{"formula": "ZrO₂:(Ba,Ta) in the polar Pca2₁ phase, on 6.25% and 12.5% of cation sites respectively", "case": "cell and ions relaxed to zero stress, single Zr₂₆Ta₄Ba₂O₆₄ SQS cell, single-domain state, 1 along the long axis, 3 along P measured from the fluorite phase", "xc": "DFT (LDA)", "remark": "not checked against measurements", "33 component of the piezoelectric strain tensor d [pm/V]": -2.7, "31 component of the piezoelectric strain tensor d [pm/V]": -1.8, "32 component of the piezoelectric strain tensor d [pm/V]": -4.4, "15 component of the piezoelectric strain tensor d [pm/V]": -2.4, "24 component of the piezoelectric strain tensor d [pm/V]": 7.9, "d33,f (clamped film, along c) [pm/V]": -4.97}
{"formula": "polar orthorhombic (Pca21) HfO2 with Sc on 6.25% of the cation sites and V on 6.25% of the cation sites", "case": "stress-free, one quasi-random Hf28Sc2V2O64 cell, single domain, axis 1 the long one and 3 along the polarization as counted from fluorite", "xc": "DFT (PBEsol)", "remark": "not checked against measurements; uncertain, as one strain is very soft", "33 component of the piezoelectric strain tensor d [pm/V]": -2.1, "31 component of the piezoelectric strain tensor d [pm/V]": -8.0, "32 component of the piezoelectric strain tensor d [pm/V]": -2.6, "15 component of the piezoelectric strain tensor d [pm/V]": 6.6, "24 component of the piezoelectric strain tensor d [pm/V]": 7.0}
{"formula": "polar orthorhombic (Pca21) HfO2 with Mg on 3.12% of the cation sites and Ta on 6.25% of the cation sites", "case": "stress-free, one quasi-random Hf29Ta2MgO64 cell, single domain, axis 1 the long one and 3 along the polarization as counted from fluorite", "xc": "DFT (PBEsol)", "remark": "not checked against measurements", "33 component of the piezoelectric strain tensor d [pm/V]": -2.0, "31 component of the piezoelectric strain tensor d [pm/V]": -3.1, "32 component of the piezoelectric strain tensor d [pm/V]": -1.8, "15 component of the piezoelectric strain tensor d [pm/V]": -2.8, "24 component of the piezoelectric strain tensor d [pm/V]": 7.6, "d33,f (clamped film, along c) [pm/V]": -3.51}
{"formula": "Hf₀.₅Zr₀.₅O₂:(Sc,V) in the polar Pca2₁ phase, on 9.38% and 9.38% of cation sites respectively", "case": "cell and ions relaxed to zero stress, single Hf₁₃Zr₁₃Sc₃V₃O₆₄ SQS cell, single-domain state, 1 along the long axis, 3 along P measured from the fluorite phase", "xc": "DFT (LDA)", "remark": "not checked against measurements; uncertain, as one strain is very soft; functionals disagree widely", "33 component of the piezoelectric strain tensor d [pm/V]": -3.6}
{"formula": "polar orthorhombic (Pca21) ZrO2 with N on 3.12% of the anion sites and Cl on 3.12% of the anion sites", "case": "stress-free, Zr32O60N2Cl2 cell, single domain, axis 1 the long one and 3 along the polarization as counted from fluorite", "xc": "r2SCAN+rVV10", "remark": "not checked against measurements", "33 component of the piezoelectric strain tensor d [pm/V]": -2.4, "31 component of the piezoelectric strain tensor d [pm/V]": -2.7, "32 component of the piezoelectric strain tensor d [pm/V]": -3.5, "15 component of the piezoelectric strain tensor d [pm/V]": -3.6, "24 component of the piezoelectric strain tensor d [pm/V]": 7.8, "d33,f (clamped film, along c) [pm/V]": -4.38}
{"formula": "Ga,Sc-codoped polar orthorhombic (Pca2_1) Hf₀.₅Zr₀.₅O₂ with Ga on 3.12% and Sc on 3.12% of the cation sites and compensating vacancies on 1.56% of the O sites", "case": "cell and ions relaxed to zero stress, single Hf₁₅Zr₁₅GaScO₆₃ SQS cell, single-domain state, 1 along the long axis, 3 along P measured from the fluorite phase", "xc": "DFT (LDA)", "remark": "not checked against measurements", "33 component of the piezoelectric strain tensor d [pm/V]": -2.4, "31 component of the piezoelectric strain tensor d [pm/V]": -0.5, "32 component of the piezoelectric strain tensor d [pm/V]": -2.4, "15 component of the piezoelectric strain tensor d [pm/V]": -1.4, "24 component of the piezoelectric strain tensor d [pm/V]": 10.6, "d33,f (clamped film, along c) [pm/V]": -3.40}
{"formula": "polar orthorhombic Hf₀.₅Zr₀.₅O₂ (space group 29) with cation-site Pr at 6.25% and compensating O vacancies on 1.56% of the O sublattice", "case": "cell and ions relaxed to zero stress, single Hf₁₅Zr₁₅Pr₂O₆₃ SQS cell, single-domain state, 1 along the long axis, 3 along P measured from the fluorite phase", "xc": "r2SCAN+rVV10", "remark": "not checked against measurements", "33 component of the piezoelectric strain tensor d [pm/V]": -2.8, "31 component of the piezoelectric strain tensor d [pm/V]": -2.2, "32 component of the piezoelectric strain tensor d [pm/V]": -3.0, "15 component of the piezoelectric strain tensor d [pm/V]": -3.2, "24 component of the piezoelectric strain tensor d [pm/V]": 7.4, "d33,f (clamped film, along c) [pm/V]": -4.53}
{"formula": "w-GaN with 4.17% As on the anion sublattice", "case": "Ga₄₈N₄₆As₂ supercell, zero stress, monodomain", "xc": "hybrid DFT (HSE06)", "remark": "the same calculation in r2SCAN+rVV10 missed its lab check", "33 component of the piezoelectric strain tensor d [pm/V]": 2.6, "31 component of the piezoelectric strain tensor d [pm/V]": -1.3, "15 component of the piezoelectric strain tensor d [pm/V]": -2.7, "d33,f (clamped film, along c) [pm/V]": 2.00}
{"formula": "wurtzite ZnO doped with 16.7% Co on the cation sites", "case": "unstressed single-domain crystal, disorder represented by a single Zn₄₀Co₈O₄₈ quasirandom cell", "xc": "hybrid DFT (HSE06)", "remark": "the same calculation in r2SCAN+rVV10 missed its lab check; an electronic state is unsure", "33 component of the piezoelectric strain tensor d [pm/V]": 9.7, "31 component of the piezoelectric strain tensor d [pm/V]": -4.7, "15 component of the piezoelectric strain tensor d [pm/V]": -9.9, "d33,f (clamped film, along c) [pm/V]": 5.15}
{"formula": "Hf₀.₅Zr₀.₅O₂:(La,Mo) in the polar Pca2₁ phase, on 12.5% and 6.25% of cation sites respectively", "case": "cell and ions relaxed to zero stress, single Hf₁₃Zr₁₃La₄Mo₂O₆₄ SQS cell, single-domain state, 1 along the long axis, 3 along P measured from the fluorite phase", "xc": "DFT (LDA)", "remark": "not checked against measurements; uncertain, as one strain is very soft", "33 component of the piezoelectric strain tensor d [pm/V]": -6.9, "31 component of the piezoelectric strain tensor d [pm/V]": 0.8, "32 component of the piezoelectric strain tensor d [pm/V]": 2.5, "15 component of the piezoelectric strain tensor d [pm/V]": 1.5, "24 component of the piezoelectric strain tensor d [pm/V]": 23.4}
{"formula": "wurtzite GaN with Mg on 16.7% of the cation sites and Sn on 16.7% of the cation sites", "case": "stress-free, one quasi-random Ga32Mg8Sn8N48 cell, single domain", "xc": "DFT (LDA)", "remark": "the same calculation in r2SCAN+rVV10 missed its lab check", "33 component of the piezoelectric strain tensor d [pm/V]": 5.0, "31 component of the piezoelectric strain tensor d [pm/V]": -2.4, "15 component of the piezoelectric strain tensor d [pm/V]": -4.7, "d33,f (clamped film, along c) [pm/V]": 3.55}
{"formula": "o-Hf₀.₅Zr₀.₅O₂ (Pca2_1) anion-doped with S on 1.56% of the anion sublattice", "case": "cell and ions relaxed to zero stress, single Hf₁₆Zr₁₆O₆₃S SQS cell, single-domain state, 1 along the long axis, 3 along P measured from the fluorite phase", "xc": "DFT (r2SCAN)", "remark": "not checked against measurements", "33 component of the piezoelectric strain tensor d [pm/V]": -2.1, "31 component of the piezoelectric strain tensor d [pm/V]": -3.6, "32 component of the piezoelectric strain tensor d [pm/V]": -2.4, "15 component of the piezoelectric strain tensor d [pm/V]": -3.5, "24 component of the piezoelectric strain tensor d [pm/V]": 8.1, "d33,f (clamped film, along c) [pm/V]": -3.87}
{"formula": "polar orthorhombic ZrO₂ (space group 29) with cation-site Tm at 6.25% and compensating O vacancies on 1.56% of the O sublattice", "case": "cell and ions relaxed to zero stress, single Zr₃₀Tm₂O₆₃ SQS cell, single-domain state, 1 along the long axis, 3 along P measured from the fluorite phase", "xc": "r2SCAN+rVV10", "remark": "not checked against measurements", "33 component of the piezoelectric strain tensor d [pm/V]": -2.4, "31 component of the piezoelectric strain tensor d [pm/V]": -1.3, "32 component of the piezoelectric strain tensor d [pm/V]": -3.4, "15 component of the piezoelectric strain tensor d [pm/V]": -2.2, "24 component of the piezoelectric strain tensor d [pm/V]": 8.7, "d33,f (clamped film, along c) [pm/V]": -3.97}
{"formula": "polar orthorhombic (Pca21) HfO2 with S on 6.25% of the anion sites", "case": "stress-free, Hf32O60S4 cell, single domain, axis 1 the long one and 3 along the polarization as counted from fluorite", "xc": "r2SCAN+rVV10", "remark": "not checked against measurements", "33 component of the piezoelectric strain tensor d [pm/V]": -3.9, "31 component of the piezoelectric strain tensor d [pm/V]": -0.1, "32 component of the piezoelectric strain tensor d [pm/V]": -3.8, "15 component of the piezoelectric strain tensor d [pm/V]": -3.0, "24 component of the piezoelectric strain tensor d [pm/V]": 8.0, "d33,f (clamped film, along c) [pm/V]": -5.35}
{"formula": "Hf₀.₅Zr₀.₅O₂:(Sr,Ta) in the polar Pca2₁ phase, on 3.12% and 6.25% of cation sites respectively", "case": "cell and ions relaxed to zero stress, single Zr₁₅Hf₁₄Ta₂SrO₆₄ SQS cell, single-domain state, 1 along the long axis, 3 along P measured from the fluorite phase", "xc": "DFT (r2SCAN)", "remark": "not checked against measurements", "33 component of the piezoelectric strain tensor d [pm/V]": -1.7, "31 component of the piezoelectric strain tensor d [pm/V]": -4.6, "32 component of the piezoelectric strain tensor d [pm/V]": -2.2, "15 component of the piezoelectric strain tensor d [pm/V]": -3.3, "24 component of the piezoelectric strain tensor d [pm/V]": 8.6, "d33,f (clamped film, along c) [pm/V]": -3.65}
{"formula": "polar orthorhombic (Pca21) HfO2 with Tb on 18.8% of the cation sites and compensating vacancies on 4.69% of the O sites", "case": "stress-free, one quasi-random Hf26Tb6O61 cell, single domain, axis 1 the long one and 3 along the polarization as counted from fluorite", "xc": "DFT (r2SCAN)", "remark": "not checked against measurements; the polar phase is strongly distorted", "33 component of the piezoelectric strain tensor d [pm/V]": -1.8, "31 component of the piezoelectric strain tensor d [pm/V]": 0.9, "32 component of the piezoelectric strain tensor d [pm/V]": -1.6, "15 component of the piezoelectric strain tensor d [pm/V]": 3.2, "24 component of the piezoelectric strain tensor d [pm/V]": 6.4, "d33,f (clamped film, along c) [pm/V]": -2.09}